Computed values

Cs3As (Fm-3m) by mBJ => mean electron effective mass 0.44 electron masses
rhombohedral ordered Mg0.5Zn0.5O (R3m) by GGA-PBEsol => mean electron effective mass 0.24 electron masses